Calculated properties

crystal; system; method; remark; result
dissociation of adsorbed CH3CHCH into CH2CHCH* and H* on Si-terminated NiSi2(111); -; r²SCAN+rVV10//rev-vdW-DF2; not checked against measurements; ΔEr (each adsorbed species calculated separately) -0.04 eV
bond scission in SiI2N(C(CH3)(NCH(CH3)2))(CH(CH3)2)* giving iPr-amd* + SiI2* on CoSi(100) with mixed Co/Si termination; iPr-amd: N,N'-diisopropylacetamidinate; r²SCAN+rVV10//rev-vdW-DF2; "not checked against measurements; the slab's lower magnetic state isn't used"; ΔEr (each adsorbed species calculated separately) -1.20 eV
the reaction Al(CH3CH(CH2)CH3)(CH2CHCH2)* → Al(CH3CH(CH2)CH3)* + CH2CHCH2* on Al/Co-terminated CoAl(110); -; r²SCAN+rVV10//rev-vdW-DF2; "this method puts whole depositions too far uphill; the slab's lower magnetic state isn't used"; ΔEr (each adsorbed species calculated separately) -0.19 eV
a-TiO2 with a surface OH coverage of 4.1 per nm²; reaction O-H* + hexyne → O-(hexyne·H)* (hexyne = 3-hexyne), 1.46 nm² supercell; HSE06-D3(BJ)//r²SCAN+rVV10; "not checked against measurements; one patch of a glass that a learned potential made"; final-state energy with products adsorbed, relative to reactants at infinite separation -1.47 eV
the reaction Ru(acac)2(CO)2* + O* → Ru(acac)2(CO)* + CO2* on Ru(0001); acac: acetylacetonate; rev-vdW-DF2; this method puts whole depositions too far uphill; ΔEr (each adsorbed species calculated separately) -0.02 eV
dissociation step CH2CH(a) → CH2(a) + CH(a) on the Si-terminated (10-11) slab of hexagonal MoSi2; -; rev-vdW-DF2; not checked against measurements; ΔEr (each adsorbed species calculated separately) -0.13 eV
CHCC* → CH* + C2* on the Si-terminated C49-TiSi2(021) surface (a < c < b); -; rev-vdW-DF2; not checked against measurements; ΔEr (each adsorbed species calculated separately) 0.15 eV
bare Cu(111); "reaction Hf(NMe2)4 → Hf(NMe2)3* + NMe2* (Hf(NMe2)4 = tetrakis(dimethylamido)hafnium) at a full inhibitor layer of 2,2,6,6-tetramethyl-3,5-heptanedione (enol) (bound by Hthd → C11H19O2* + ½ H2; 1.3 per nm²), 1.48 nm² cell"; rev-vdW-DF2//r²SCAN+rVV10; "not checked against measurements; the inhibitors move aside, over an unknown barrier"; final-state energy with products adsorbed, relative to reactants at infinite separation 0.89 eV
reaction Rh(C2H5)(PF3)2* + H* → Rh(PF3)2* + C2H6* on the Al/Rh-terminated RhAl(110) surface; -; optB88-vdW//rev-vdW-DF2; this method puts whole depositions too far uphill; ΔEr (each adsorbed species calculated separately) -0.81 eV
the reaction N(CH3)2* + CH3OH* → HN(CH3)2* + CH3O* on Mo(111); -; RPBE//rev-vdW-DF2; not checked against measurements; ΔEr (each adsorbed species calculated separately) -0.67 eV
reaction [CH3][N]1[SiH]2[N]([CH3])[C]12[CH3]* → cyclo[C(CH3)N(CH3)SiHN(CH3)]* on Ir(111); -; RPBE//rev-vdW-DF2; "not checked against measurements; a pose with a barely broken bond is lower"; ΔEr (each adsorbed species calculated separately) -0.53 eV
the reaction SiI2CH2CHCH2* → SiICH2CHCH2* + I* on Ni-terminated δ-Ni2Si(100) (axes b < a < c); -; rev-vdW-DF2; not checked against measurements; ΔEr (each adsorbed species calculated separately) -0.32 eV
a-Al2O3 with a surface OH coverage of 7.2 per nm²; reaction OH* + AcOH → OAc* + H2O (AcOH = acetic acid), 1.11 nm² supercell; HSE06-D3(BJ)//r²SCAN+rVV10; "not checked against measurements; one patch of a glass that a learned potential made; other bonds change too; the slab has a lower form"; "reaction energy from the separated reactants to the separated products -0.71 eV; energy cost of desorbing the volatile by-product 0.23 eV"
elementary step CH2CHCH2* + O* → CH2CHCH* + OH* on Ni(111); -; rev-vdW-DF2; not checked against measurements; ΔEr (each adsorbed species calculated separately) 0.22 eV
bare W(110); "reaction Hf(NMe2)4 → C8H23HfN4* + H* (by C-H scission; Hf(NMe2)4 = tetrakis(dimethylamido)hafnium) at a full inhibitor layer of trimethylamine (bound by NMe3 → C3H8N* + ½ H2; 3.4 per nm²), 1.48 nm² cell"; optB88-vdW//r²SCAN+rVV10; "not checked against measurements; the inhibitors move aside, over an unknown barrier"; final-state energy with products adsorbed, relative to reactants at infinite separation 0.14 eV
the reaction CH3NH* → CH2NH* + H* on Co(0001); -; RPBE//rev-vdW-DF2; not checked against measurements; ΔEr (each adsorbed species calculated separately) 0.14 eV
breakdown of CHCHCHC(C)C already adsorbed on Ni/Si-terminated NiSi(111) into CHCHCH* and CCC*; -; RPBE//rev-vdW-DF2; not checked against measurements; ΔEr (each adsorbed species calculated separately) -0.59 eV
P-doped amorphous SiO2 (PSG) with eight Si atoms for every P atom (simulation cell Si32P4O74); reaction P-O + HCl → P-Cl + H-O of one molecule with one P-O bond, local geometry of one site picked for a low-energy final state: 1.58 Å bond from the attacked P (4 O ligands) to the leaving O (bound to 1 P and 1 Si, 143° apart); rev-vdW-DF2 on r²SCAN+rVV10 geometries; "the same calculation in r2SCAN+rVV10 missed its lab check on reaction energies; the glass is a bond-switching model"; reaction energy relative to the gas-phase molecule and the pristine glass (negative = exothermic) -0.25 eV
otherwise H-passivated 4H-SiC(000-1) surface with bilayer-high steps; "reaction SiH3* + H* → SiH2* + H2(g) (elimination from an adsorbed fragment; the group's H leaves with the other site's H) at an atom of a step's edge and the lower terrace's nearest (Si-SiH3 and C-H), 2.62 nm² surface cell"; rev-vdW-DF2//r²SCAN+rVV10; not checked against measurements; "reaction energy including product desorption 0.75 eV; reaction energy ΔE before by-product desorption, products adsorbed 0.70 eV; energy needed to release the adsorbed product into the gas phase 0.05 eV"
Rh(CH2CHCH2)3* → Rh(CH2CHCH2)2(CH2CHCH)* + H* on Rh(111); -; r²SCAN+rVV10//rev-vdW-DF2; "this method puts whole depositions too far uphill; the slab's lower magnetic state isn't used"; ΔEr (each adsorbed species calculated separately) -2.63 eV
bare CoSi2(111), ending in a Si-Co-Si trilayer; reaction SiMe3(NMe2) → SiMe3* + NMe2* (SiMe3(NMe2) = (dimethylamino)trimethylsilane), 1.10 nm² cell; rev-vdW-DF2//r²SCAN+rVV10; not checked against measurements; final-state energy with products adsorbed, relative to reactants at infinite separation -0.58 eV
a-HfO2 with a surface OH coverage of 6.7 per nm²; "reaction [C2H5S]* + HfCl4 → Cl* + [C2H5S]HfCl3 at a full inhibitor layer of ethanethiol (bound by EtSH + OH* → C2H5S* + H2O; 3.3 per nm²), less one molecule per cell,, 1.19 nm² supercell"; ωB97M-V//r²SCAN+rVV10; "not checked against measurements; in the adsorbed product the ligand only bridges to the surface; one patch of a glass that a learned potential made"; final-state energy with products adsorbed, relative to reactants at infinite separation -1.67 eV
hydrogenated amorphous silicon carbide (SiC:H) with 42% H (modelled as Si40C44H60); reaction Si-CH3 + H2O → Si-OH + CH4 of one molecule with one Si-CH3 bond, lowest found in a search over such bonds; rev-vdW-DF2 on r²SCAN+rVV10 geometries; "the same calculation in r2SCAN+rVV10 missed its lab check on reaction energies; the glass is a bond-switching model"; reaction energy (relative to the gas-phase molecule and pristine glass, by-product in the gas phase, negative if exothermic) -1.29 eV
reaction Al(C2H5)(Cp)* → Al(Cp)* + C2H5* on Al-terminated RuAl(100); -; RPBE//rev-vdW-DF2; this method puts whole depositions too far uphill; ΔEr (each adsorbed species calculated separately) -0.16 eV